Crystal & Space group & Theory & E$_f$ [eV/atom] \\
\hline
ordered Ta$_3$Sn$_{0.5}$Si$_{0.5}$ & Pm$\bar{3}$, cubic & r²SCAN & -0.16 \\
antiperovskite Ni$_3$InC & - & r²SCAN & -0.05 \\
Pt$_2$CuZn & P4/mmm, tetragonal & r²SCAN & -0.41 \\
Gd$_2$Ru$_3$Os$_2$Ga$_9$ & I4mm, tetragonal & r²SCAN & -0.48 \\